Calculated properties

Formula & Space group & Functional & Calculated energy band gap [eV] \\
\hline
cubic La12Ni6Zn & No. 204 & r2SCAN & 0.00 \\